Computed values

## HfN (space group Fm-3m), dissolved K, rich limits set by the pure elements or spontaneous vacancies, ignoring other compounds
RPBE on r²SCAN geometries results
remark: the same calculation in r2SCAN missed its lab check
equilibrium activation energy of diffusion by Hf vacancies, from its most stable site (Hf-rich): 4.93 eV
equilibrium activation energy of diffusion by Hf vacancies, from its most stable site (N-rich): 4.17 eV